{"compound": "clean wurtzite ZnO(10-10)", "system": "surface Zn atom (bonded to 4 O; 0.8 Å below the surface's top heavy atom; one of 8 alike)", "method": "r²SCAN on r²SCAN+rVV10 geometries", "ground-state Bader charge of Zn [e]": 1.27, "QTAIM charge of Zn in the presence of the core hole, including the hole's charge [e]": 1.87}
{"compound": "the gas-phase dissociative electron attachment e⁻ + Zr(NH2)3(NMe2) → Zr(NH2)2(NMe2) + NH2⁻", "method": "r²SCAN-D4//ωB97X-D3(BJ)", "remark": "not checked against measurements", "0 K thermochemical limit for the reaction [eV]": 3.46}